First-principles data

Q: What does HSE06 give for a Pt_Mg center in rocksalt magnesium monoxide (charge +1, spin 1/2, about D4h symmetry, nucleus: Mg with 6 O at 2.02 to 2.11 Å, 4.28 Å from the atom with the most spin, mean of 2 alike) (remark: the isotropic part lacks core polarization)?
A: The ²⁵Mg principal hyperfine coupling constant of smallest magnitude is -4.78 MHz, the ²⁵Mg A-tensor eigenvalue ranked second by absolute value is -4.78 MHz and the ²⁵Mg HFC principal component A_ii (largest in magnitude) is -6.65 MHz.